DFT (r2SCAN) run on Ba2NiP (Cmcm) finished: atomic volume = 26.0 Å³ per atom
DFT (r2SCAN) run on erbium nickel boride ErNiB4 (Pbam) (remark: 4f levels left out) finished: computed band gap = 0.00 eV
DFT (r2SCAN) run on C: diamond with 3 C removed, in charge state −1, structure 22f734 finished: ΔE vs. initial structure = -1.63 eV
DFT (r2SCAN) run on In2O3: In2O3 with 3 O and 1 H added, in charge state −1, structure 094b22 finished: ΔE vs. initial structure = -0.20 eV
DFT (PBEsol) run on nickel boride NiB (Cmcm) finished: crystallographic density Dx = 7.36 g/cm^3, DOS at EF = 0.28 per eV per atom; vs experiment: density = 7.13 g/cm³ (CrB type)
DFT (r2SCAN) run on TcPd9CAs (Pmm2) finished: computed band gap = 0.00 eV
hybrid DFT (HSE06) run on lithium bismuth oxide LiBiO2 (Ibam) finished: computed lowest direct bandgap = 3.23 eV
r2SCAN+rVV10 run on La-Pd-Bi compound LaPdBi (P4/nmm), (001) surface finished: work function Φ = 2.92 eV
DFT (r2SCAN) run on TlCaP3O9 (P-6c2) finished: computed lowest direct bandgap = 5.13 eV
DFT (PBEsol) run on F/Cl co-terminated 3C-SiC(111) (Si face, θ_F = 2/3, θ_Cl = 1/3) finished: grafting reaction energy = -0.951 eV per site
DFT (r2SCAN) run on rubidium cadmium oxide Rb10Cd2O7 (P-1) finished: computed lowest direct bandgap = 1.29 eV
DFT (PBE) run on Sr-Th-Ru compound SrThRu4 (P-3m1), (0001) surface, alt. termination finished: specific surface energy = 0.84 J/m²
DFT (r2SCAN) run on thallium beryllium chloride Tl2BeCl4 (Pnma) finished: crystallographic density Dx = 4.99 g/cm^3, E_compound − E_competing phases = -14 meV atom⁻¹, cohesive energy = 3.32 eV atom⁻¹
DFT (r2SCAN) run on LaMgSi (P4/nmm) finished: max. atomic moment = 0.29 μB, saturation magnetization = 0.13 T, absolute spin polarisation at the Fermi level = 3 %, energy advantage of parallel spin alignment over the best alternative arrangement = 18 meV per magnetic atom
HSE06+D3 run on MnBrCl (P3m1) finished: computed lowest direct bandgap = 4.78 eV, crystallographic density Dx = 3.94 g/cm^3
DFT (r2SCAN) run on uranium iron silicide UFe2Si2 (I4/mmm) finished: atomic volume = 15.6 Å³ per atom
DFT (r2SCAN) run on Nb5Ga3 (I4/mcm), interstitial He finished: He–host binding energy for a single guest atom = -3.38 eV, lattice volume expansion due to a single helium interstitial = 7.1 Å^3, He-induced change in net cell magnetic moment (one atom added) = 0.00 μB
DFT (r2SCAN) run on ScGa5(BO3)6 (C2) finished: computed band gap = 4.98 eV
DFT (r2SCAN) run on Y2O2(SeO3) (P-1) finished: crystallographic density Dx = 4.52 g/cm^3, E_compound − E_competing phases = 21 meV atom⁻¹, cohesive energy = 5.90 eV atom⁻¹
DFT (r2SCAN) run on Pu-Ni-Sn compound Pu2Ni2Sn (P4/mbm) finished: max. atomic moment = 4.63 μB, saturation magnetization = 0.00 T, absolute spin polarisation at the Fermi level = 0.0 %, energy advantage of parallel spin alignment over the best alternative arrangement = -29 meV per magnetic atom
DFT (r2SCAN) run on Rb2ZnSi2O6 (C222_1) finished: crystallographic density Dx = 3.88 g/cm^3, E_compound − E_competing phases = -25 meV atom⁻¹, cohesive energy = 5.24 eV atom⁻¹
r2SCAN+rVV10 run on sodium gallium telluride NaGaTe2 (I-42d) finished: magnetization M = 0.00 μB/atom
DFT (r2SCAN) run on potassium iridium arsenide KIr2As2 (I4/mmm) finished: magnetization M = 0.00 μB/atom
DFT (r2SCAN) run on zirconium tin oxide ZrSnO4 (P2/c) finished: crystallographic density Dx = 6.21 g/cm^3, E_compound − E_competing phases = 40 meV atom⁻¹, cohesive energy = 6.15 eV atom⁻¹
DFT (r2SCAN) run on GdNiBC (P4/nmm) finished: atomic volume = 12.3 Å³ per atom
band alignment in G0W0 (on r2SCAN's bands) run on lithium indium fluoride LiInF4 (Pbcn), (010) surface, against: InP finished: quasiparticle ionisation energy (IE) from G_0W_0 = 12.11 eV, E_vac − E_CBM (G_0W_0) = 3.21 eV, G0W0 conduction band offset relative to InP = 1.33 eV, hole barrier height Φh from InP (G0W0) = 6.13 eV, lower of the electron and hole barriers from InP (G0W0) = 1.33 eV
PBEsol run on Si: silicon with 2 C and 2 O added, structure 2c71a6 finished: ΔE vs. initial structure = 0.11 eV
DFT (r2SCAN) run on LaPt3B2 (P6/mmm) finished: max. atomic moment = 0.13 μB, saturation magnetization = 0.04 T, absolute spin polarisation at the Fermi level = 13 %, energy advantage of parallel spin alignment over the best alternative arrangement = 20 meV per magnetic atom
DFT (PBEsol) run on Ni6Sn2GeSi (Pmm2) finished: atomic volume = 13.5 Å³ per atom
DFT (r2SCAN) run on Mg2Pt (Pnma), (101) surface finished: work function Φ = 3.73 eV
QSGW with the vertex run on NaCl-type CsH finished: vertex-corrected QSGW band gap = 4.58 eV, minimum vertical gap Eg,dir at the vertex-corrected QSGW level = 4.58 eV; vs experiment: band gap = 4.4 eV (at zero pressure)
r2SCAN+rVV10 run on Pb2AuBr5 (P21/c) finished: crystallographic density Dx = 6.88 g/cm^3, E_compound − E_competing phases = 60 meV atom⁻¹, cohesive energy = 2.94 eV atom⁻¹